First-principles data

RPBE//rev-vdW-DF2 predicts that the reaction Mo(C6H6)2* → Mo(cyclo[CCHCHCHCHCH])(C6H6)* + H* on Mo(110) precovered with 4.6 H per nm² (slab area 1.75 × 10⁻¹⁴ cm² per cell) (remark: any barrier to entering the layer is left out) has an energy of the transition state relative to the gas-phase reactant of 0.72 eV. RPBE//rev-vdW-DF2 gives the reaction Ru(EtCp)2* → Ru(cyclo[C(CH2CH2)CHCHCHCH])(EtCp)* + H* on Ru(10-11) an energy of the transition state relative to the gas-phase reactant of 1.68 eV.